wurtzite GaN, Ca–In defect pair (Ca_{Ga}–In_{Ga}), charge +1, spin 1, about Cs symmetry, nucleus: Ga with 4 N at 1.91 to 1.99 Å, 1.99 Å from the atom with the most spin, mean of 2 alike by hybrid DFT (HSE06) => nuclear quadrupole coupling constant (NQCC) of gallium-69 26.0 MHz, EFG asymmetry parameter η 0.60, spin density integrated over the atom's Voronoi cell -0.005 electrons, Ns↑ − Ns↓ in the atom's PAW sphere -0.005 electrons, atomic p spin population ρp (PAW sphere) -0.010 electrons, d-orbital spin population in the atom's PAW sphere 0.009 electrons
β-Ga₂O₃, Pd atom occupying a Ga lattice site, charge -1, spin 1, on the Ga site with 6 O at a mean 2.00 Å, about Cs symmetry, nucleus: Ga with 4 O at 1.79 to 1.87 Å, 3.4 Å from the atom with the most spin, mean of 2 alike by hybrid DFT (HSE06) => nuclear quadrupole coupling constant (NQCC) of gallium-69 22.1 MHz, EFG asymmetry parameter η 0.21, spin density integrated over the atom's Voronoi cell 0.004 electrons, Ns↑ − Ns↓ in the atom's PAW sphere 0.001 electrons, atomic p spin population ρp (PAW sphere) 0.002 electrons, d-orbital spin population in the atom's PAW sphere 0.001 electrons